* Bi3InO6 (space group #148), Fe substituting for In, site 3a at 0 0 0, in the growth that favours it most: r2SCAN with HSE06 band edges (remark: further charges may be stable) formation energy with Fermi level at valence band top (charge +3) -1.04 eV, formation energy with Fermi level at valence band top (charge +1) -1.10 eV, formation energy with Fermi level at valence band top (charge 0) -0.03 eV
* NaZnAs (space group #129): HSE06 + SOC undoped conductivity over relaxation time (a, 600 K) 7.4e-05 ×10¹⁸ per Ω m s, undoped conductivity over relaxation time (a, 900 K) 0.0068 ×10¹⁸ per Ω m s, undoped conductivity over relaxation time (c, 600 K) 4.3e-05 ×10¹⁸ per Ω m s, undoped conductivity over relaxation time (c, 900 K) 0.0027 ×10¹⁸ per Ω m s
* Hf3CoRu2 (space group #123): r2SCAN + SOC magnetic anisotropy constant 0.58 MJ/m³, magnetic anisotropy energy 0.36 meV per magnetic atom
* Cr2Ni6Rh (space group #69): r2SCAN + SOC magnetic anisotropy constant 0.039 MJ/m³, magnetic anisotropy energy 0.0042 meV per magnetic atom
* magnesium dicarbide (MgC2) (space group #136), valence-band holes: HSE06 + SOC Seebeck coefficient at 600 K (doping 1e+18 per cm³) 824 μV/K, Seebeck coefficient at 600 K (doping 1e+19 per cm³) 626 μV/K, Seebeck coefficient at 600 K (doping 1e+20 per cm³) 428 μV/K, Seebeck coefficient at 600 K (doping 1e+21 per cm³) 235 μV/K
* Mg6PdAu2 (space group #164), gold-197 Mössbauer spectra: r2SCAN meta-GGA quadrupole splitting (Au) -0.15 mm/s
* ScNb3(PO4)6 (space group #146), at 300 K: r2SCAN meta-GGA four phonon percent of heat carrying phonons scattering 9, tunnelling percent of conductivity 34
* Mg15ZnO16 (space group #123), valence-band holes: HSE06 + SOC Seebeck coefficient at 300 K (doping 1e+18 per cm³) 686 μV/K, Seebeck coefficient at 300 K (doping 1e+19 per cm³) 488 μV/K, Seebeck coefficient at 300 K (doping 1e+20 per cm³) 294 μV/K, Seebeck coefficient at 300 K (doping 1e+21 per cm³) 135 μV/K
* Ru2PdPt3 (space group P4/mmm): r2SCAN meta-GGA Curie Weiss temperature 83 K
* CuPS3 (space group P42/mnm): r2SCAN + SOC (remark: The undoped crystal's own electrons and holes change the coefficient by 10 μV/K or more up to 10¹⁸ per cm³ at 900 K, and the second set's often at heavier doping and lower temperature too. Those values hang on the gap, and on giving electrons and holes the same relaxation time. r2SCAN usually makes a gap too narrow) undoped Seebeck coefficient (600 K) 269 μV/K
* Cu2MnO4 (space group #141): r2SCAN + SOC orbital moments (spins along c, Mn) -0.006 μB, orbital moments (spins along c, O) -0.002 μB, orbital moments (spins along a, Mn) -0.012 μB, orbital moments (spins along a, O) -0.002 μB
* VCr2PtN (space group #123): r2SCAN + SOC orbital moments (spins along c, Cr) -0.001 μB, orbital moments (spins along a, Cr) 0.011 μB
* Ca6PtZn5 (space group Cmmm): r2SCAN meta-GGA field gradient Vzz (Pt) -1.92 ×10²¹ V/m², field gradient's asymmetry (Pt) 0.93
* GeSi3 (space group #115), missing Ge atom: HSE06 hybrid DFT zero phonon line (hole capture at charge -1) 0.71 eV, relaxation energy (hole capture at charge -1) 0.20 eV, mean phonon energy (hole capture at charge -1) 24 meV, emission peak if radiative (hole capture at charge -1) 0.51 eV, emission width at 300 K (hole capture at charge -1) 0.25 eV
* IrNb3S8 (space group C2/m): r2SCAN+rVV10 field gradient Vzz (Ir) -12.0 ×10²¹ V/m², field gradient's asymmetry (Ir) 0.08, quadrupole coupling size (Ir) 237 MHz, highest NQR line (Ir) 118 MHz
* Ni8Pd2Cu (space group #2): r2SCAN + SOC orbital moments (spins along [0.77 0.75 1], Pd) 0.021 μB, orbital moments (spins along [1 0.61 −0.56], Pd) 0.021 μB